First-principles data

Task: estimate the HSE06 result for a Vac_O (q = 0) center (site 1 of 5) in Ba₂VPO₇ in Cm (simulation box of 33 atoms).
Answer: calculated widest gap near the Fermi level 2.707 eV, calculated gap between filled and empty levels 2.707 eV, net spin moment of the cell 2 μB and largest spin moment on one atom 1.267 μB

Q: What does HSE06 give for Au₂GaTe₃(010) surface in Cc (19.7 Å thick film) (remark: doubtful: it includes the strain energy of another functional's geometry)?
A: The surface energy is 0.3 J/m².

Task: estimate the HSE06 result for Au₁₃Cu₂(100) surface in P1̄ (9.9 Å thick film).
Answer: density of states within about 0.2 eV of the Fermi level 0.249 states/eV per atom

Task: estimate the r2SCAN result for an Oᵢ (q = 0) center in Sc₂PdCu in Fm3̄m (vs. pure elements, 32 atoms/cell).
Answer: formation energy -4.1 eV

Task: estimate the HSE06 result for the (101) surface of BaBiS2F in P4/nmm (11.8 Å film).
Answer: electron affinity 3.7 eV

Task: estimate the HSE06 result for a film, in (100) orientation, of CaPd₄In₂ (roughly 12 angstroms thick, using the ordered phase's crystallographic axes).
Answer: calculated band gap 0.0 eV

Q: What does rVV10 give for ordered W₀.₅Mo₀.₅S₀.₅Se₁.₅ in P2₁/m?
A: The volume is 21 Å³ per atom.

Q: What does SevenNet-l3i5 (machine-learned potential) give for Mg₂Si₃O₈ in C2/m?
A: The volume is 9 Å³ per atom.

Q: What does r2SCAN give for Ag₂Cu₅(101̄1) surface in R3̄m (11.5 Å thick film)?
A: The work function is 4.4 eV.

Q: What does PBEsol give for L10 PtHg(110) surface (12.6 Å thick film)?
A: The surface energy is 1.1 J/m².

Task: estimate the HSE06 result for a film, in (110) orientation, of Sc₄PdIn₃ (around 9 Å in thickness, indices relative to the ordered structure's axes, outermost In exchanged for Ga).
Answer: work function 3.6 eV

Q: What does r2SCAN give for an Al_Mn center in manganese ditelluride in P3̄m1 (on 1 of 9 sublattice sites)?
A: The density of states within about 0.4 eV of the Fermi level is 0.397 states/eV per atom, the spin polarisation near the Fermi level is 52.54 %, the net spin moment of the cell is 24.57 μB and the largest spin moment on one atom is 3.747 μB.